{"formula": "Lu-Zn compound Lu2Zn17", "sg": "#166", "case": "relaxed using the r2SCAN functional", "xc": "LAK + Boltzmann transport with a constant mean free path", "remark": "the same calculation in r2SCAN missed its lab check; the mean Hall coefficient's sign depends on the scattering that is assumed", "295 K ordinary Hall coeff. (low field, B along a, − for electrons, + for holes) [×10⁻¹⁰ m³/C]": 1.04, "ordinary Hall coefficient R0 in the low-field limit (T = 295 K, H ∥ c, negative for electrons) [×10⁻¹⁰ m³/C]": 2.83, "direction-averaged ordinary low-field Hall coefficient RH at 295 K (negative for electrons) [×10⁻¹⁰ m³/C]": 1.64}
{"formula": "TiPdSi", "sg": "Pnma", "case": "r2SCAN structure, axes b < a < c", "xc": "PBEsol", "⟨vF⟩ [×10⁵ m/s]": 2.26}
{"formula": "amorphous InGaZnO_x (In/Ga/Zn molar ratio 1/2/1)", "case": "O atom (bonded to 2 In and 1 Ga; 3.93 Å from the defect) at interstitial H (charge -1; as a hydroxyl; nearest metals Zn at 2.3 Å, Zn at 2.4 Å, Ga at 2.5 Å, In at 2.7 Å and In at 3.0 Å)", "xc": "r2SCAN", "remark": "not checked against measurements; a learned potential made the glass; metals trap two of the electrons, and in HSE06 such forms are almost never as stable as charge +1; without the cell's charged background, about 0.2 eV higher per unit of positive charge; with the core hole its sign may differ", "O 1s binding energy shift without final-state effects, relative to the O average in the defect-free film [eV]": -0.64, "initial-state O 1s core-level binding energy shift relative to the same atom in the defect-free structure [eV]": -0.21}
{"formula": "Si", "sg": "#227", "case": "under (001)[100] shear, all other stress components relaxed", "xc": "r2SCAN", "remark": "this method missed its lab check; in r2SCAN an instability sets in before the peak", "ideal shear strength (ISS) taken as the first peak in true stress [GPa]": 14.9, "τ_ideal/G": 0.180}
{"formula": "an isolated pair of neutral Ti and V atoms", "case": "lowest electronic state found, relative to the separate atoms", "xc": "scalar-relativistic CCSD(T)", "remark": "not checked against measurements", "interatomic potential energy U(r) at r = 0.6 Å [eV]": 532.6, "interatomic potential energy U(r) at r = 0.7 Å [eV]": 286.1, "interatomic potential energy U(r) at r = 0.8 Å [eV]": 163.5, "interatomic potential energy U(r) at r = 0.9 Å [eV]": 98.37, "interatomic potential energy U(r) at r = 1 Å [eV]": 58.52, "interatomic potential energy U(r) at r = 1.1 Å [eV]": 34.44}
{"formula": "Heusler Au2ZrIn", "sg": "#225", "case": "relaxed using the r2SCAN functional", "xc": "r2SCAN + spin-orbit coupling", "ballistic conductance per unit area across the (001) plane [×10¹⁵ S/m²]": 0.488, "ballistic conductance per unit area across the (110) plane [×10¹⁵ S/m²]": 0.504, "ballistic conductance per unit area across the (111) plane [×10¹⁵ S/m²]": 0.538}
{"formula": "Al3Nb", "sg": "I4/mmm", "case": "Si on Al's site, the 4d Al site, D022 structure", "xc": "PBEsol + defect scattering theory", "remark": "not checked against measurements; only the initial slope, as a whole at.% may add far less; may not be converged with the cell's size", "orientationally averaged specific residual resistivity (dilute limit) [μΩ cm per at.%]": 11.0}
{"formula": "amorphous InGaZnO4 of low density (5.53 g/cm³)", "case": "Ga atom (bonded to 4 O and 1 H; to 5 O without the defect; 1.71 Å from the defect) at an O vacancy holding one H (charge -1; as H on metal; the missing O was bonded to 1 In, 1 Ga and 2 Zn; nearest metals Zn at 1.9 Å, Ga at 1.9 Å, In at 2.3 Å, Zn at 2.4 Å and Ga at 3.5 Å)", "xc": "r2SCAN", "remark": "such values missed their lab check; a learned potential made the glass; it may ionize in a larger cell; metals trap two of the electrons, and in HSE06 such forms are almost never as stable as charge +1", "C_Q(⁷¹Ga) [MHz]": -11.6, "quadrupolar asymmetry parameter ηQ": 0.73}
{"formula": "TiSi2(001) (Strukturbericht C54, clean surface)", "case": "Cl atom (bonded to Si, and to Ti of the surface; one of 2 alike) of intact adsorbed SiCl4, surface coverage 0.64 nm⁻²", "xc": "PBEsol ΔSCF on r2SCAN+rVV10 geometries", "remark": "its lab check passed, but had no case like this; the thin slab distorts; the surface is metastable, as it has a lower form; at best metastable, as a reacted form is lower", "Fermi-referenced Cl 2p3/2 XPS binding energy calibrated to a single measured peak [eV]": 200.87}
{"formula": "gas-phase insertion reaction of SiF2 with BCl3 giving BCl2SiClF2", "xc": "transition-state theory with Eckart tunneling on ωB97M-V//ωB97X-D3(BJ)", "remark": "this method missed its lab check on rates; may be far slower at low pressure", "log10(k∞/cm³ molecule⁻¹ s⁻¹) at 100 °C": -16.7, "log10(k∞/cm³ molecule⁻¹ s⁻¹) at 200 °C": -16.1, "log10(k∞/cm³ molecule⁻¹ s⁻¹) at 300 °C": -15.7, "log10(k∞/cm³ molecule⁻¹ s⁻¹) at 400 °C": -15.4}
{"formula": "the gas-phase dissociative electron attachment e⁻ + SiI4 → SiI3⁻ + I", "xc": "r2SCAN-D4//ωB97X-D3(BJ)", "remark": "not checked against measurements", "thermochemical threshold Eth(0 K) [eV]": -0.39}
{"formula": "bare RuAl(110) surface", "case": "surface Ru atom (bonded to 6 Al and 4 Ru, and to Si of the adsorbate; level with the adsorbate-free surface's top heavy atom) beside reacted SiF4 (split into F3Si (on Ru) and F (on Al and Ru)), surface coverage 1.00 nm⁻²", "xc": "r2SCAN ΔSCF on r2SCAN+rVV10 geometries", "remark": "its lab check passed, but had no case like this; its calibration, in a metal, may not carry over; other products may be lower", "Fermi-referenced Ru 3d5/2 XPS binding energy calibrated to a single measured peak [eV]": 278.91}
{"formula": "monolayer H-WTe2 on a polar monolayer of α-In2Se3", "case": "2×2 on √3×√3 cells, rotated by 30°, the polar layer strained to fit, the polar layer's dipole towards H-WTe2, which lies on its fourfold side", "xc": "r2SCAN+rVV10", "remark": "not checked against measurements", "valence band maximum relative to the vacuum above (at K in the supercell's folded zone) [eV]": -4.884, "wavefunction weight on layer 1 from the bottom at the valence band edge Ev [%]": 0.00, "wavefunction weight on layer 2 from the bottom at the valence band edge Ev [%]": 100, "EC(supercell Γ) − E_vac(top) [eV]": -4.146, "layer-resolved CBM weight (layer 1, numbered bottom to top) [%]": 90, "layer-resolved CBM weight (layer 2, numbered bottom to top) [%]": 10}
{"formula": "additional germanium atom in the amorphous InGaZnO4 matrix", "case": "εF = Eg/2, referenced to the VBM", "xc": "HSE06 on r2SCAN geometries", "remark": "not checked against measurements; a learned potential made the glass; the cell was lower at charge +3, which isn't counted", "stable charge state q [e]": 4}
{"formula": "the gas-phase dissociation GeCl2(PH3)⁻ (in loosely held pieces) → GeCl2⁻ + PH3", "xc": "ωB97M-V//ωB97X-D3(BJ)", "remark": "not checked against measurements", "dissociation energy at 0 K [eV]": 0.16}
{"formula": "substitutional fluorine impurity (F_O) in amorphous In-Ga-Zn-O of composition In:Ga:Zn = 5:1:3", "case": "O site, original bond lengths Zn–O 1.99 Å, In–O 2.08 Å, Zn–O 2.12 Å, In–O 2.19 Å, EF at the CBM, referenced to ½F2 and ½O2", "xc": "HSE06", "remark": "a learned potential made the glass; not checked against measurements; one site in one model; may include the glass's own relaxation", "charged-state formation energy (q = +1) [eV]": -1.04}